First-principles data

Task: estimate the r²SCAN+rVV10//rev-vdW-DF2 result for H transfer from adsorbed N2H4 to adsorbed acac, giving Hacac* + NH2NH*, on Ir(100) (Hacac: acetylacetone (enol), acac: acetylacetonate) (remark: the same calculation in rev-vdW-DF2 missed its lab check; the barrier may be too low, as DFT didn't follow the whole path).
Answer: activation barrier from the separately adsorbed reactants 0.97 eV

Q: What does optB88-vdW//rev-vdW-DF2 give for cyclo[C(CHO)CHCHCHCH](ads) + O(ads) → cyclo[C(CO)CHCHCHCH](ads) + OH(ads) on Rh(100) (remark: the same calculation in rev-vdW-DF2 missed its lab check)?
A: The activation barrier from the separately adsorbed reactants is 0.94 eV.